Calculated properties

Formula; Case; Method; Remark; Result
pristine (010) facet of Pnma NiSi (smallest lattice constant b); N atom (bonded to H and 2 C, and to Si of the surface) of intact adsorbed HNMe2, coverage 0.89 per nm²; PBEsol ΔSCF on r²SCAN+rVV10 geometries; "not checked against measurements; the thin slab distorts; the surface is metastable, as it has a lower form"; core-level N 1s binding-energy shift (relative to N bonded to H and 2 C in gaseous HNMe2, after adding the adsorbate-free surface's work function) 0.82 eV
methylated amorphous SiO2 (a model of SiOCH), with 2.8 Si-CH3 and 1.4 OH per nm²; "reaction O-H* + RuCpEt(CO)2 → O-RuEt(CO)2* + CpH (RuCpEt(CO)2 = dicarbonyl(cyclopentadienyl)(ethyl)ruthenium) at a full inhibitor layer of bis(dimethylamino)dimethylsilane (bound by SiMe2(NMe2)2 + H* → SiC4H12N* + C2H7N; 0.7 per nm²), 1.45 nm² cell, gas at 10 Pa"; transition-state theory on r²SCAN+rVV10; "not checked against measurements; one patch of a glass that a learned potential made; the slab may have a lower form; with estimated vibrations"; "log10 of the rate constant of desorption of the gaseous product in s⁻¹ (250 °C) 9.6; log10 of the reaction probability per collision (250 °C) -17.8"
amorphous HfO2 surface bearing 6.7 OH groups per nm²; "reaction O-H* + MoO2Cl2 → O-MoO2Cl* + HCl at a full inhibitor layer of (dimethylamino)trimethylsilane (bound by SiMe3(NMe2) + H* → SiC3H9* + C2H7N; 2.5 per nm²), less one molecule per cell,, 1.19 nm² cell, gas at 10 Pa"; transition-state theory on r²SCAN+rVV10; "not checked against measurements; one patch of a glass that a learned potential made; with estimated vibrations"; "Arrhenius activation energy of the reaction from the adsorbed state (400 °C) 0.76 eV; log10 of the prefactor of the reaction from the adsorbed state in s⁻¹ (400 °C) 13.2; log10 of the rate constant of the reaction from the adsorbed state in s⁻¹ (400 °C) 7.5; log10 of the reverse rate constant in s⁻¹ (400 °C) 10.1; Arrhenius activation energy of desorption of the gaseous product (400 °C) 0.34 eV; log10 of the prefactor of desorption of the gaseous product in s⁻¹ (400 °C) 15.7"
bare Ru(0001); "reaction Hf(NEtMe)4 → C12H31HfN4* + H* (by C-H scission; Hf(NEtMe)4 = tetrakis(ethylmethylamido)hafnium) at a full inhibitor layer of acetic acid (bound by AcOH → C2H3O2* + ½ H2; 7.6 per nm²), 1.57 nm² cell"; rev-vdW-DF2//r²SCAN+rVV10; "not checked against measurements; from a constrained structure, not a true saddle; the inhibitors move aside, over an unknown barrier"; "transition-state energy (relative to the separated reactants) 3.35 eV; activation barrier (from the adsorbed state) 3.93 eV; shift of the transition-state energy by the inhibitor (inhibited less uninhibited surface, each at its best site) 6.05 eV"